Within r2SCAN+rVV10, a surface O atom (bonded to H and Si, and to Hf of the adsorbate; level with the adsorbate-free surface's top heavy atom) beside the adsorbed product of the step O-Hf(OMe)3* + H2S → O-Hf(OMe)2(SH)* + MeOH (earlier: Hf(OMe)4 monomer binds at O-H and loses OMe as MeOH) on α-cristobalite SiO2(101) slab with single (Q3) silanols at a coverage of 4.9 nm⁻² (surface concentration Γ = 0.61 nm⁻²) (remark: the product may have lower forms) is found to have a bond length O-H of 0.97 Å, a bond length O-Si of 1.67 Å and a bond length O-Hf (to the adsorbate) of 2.41 Å.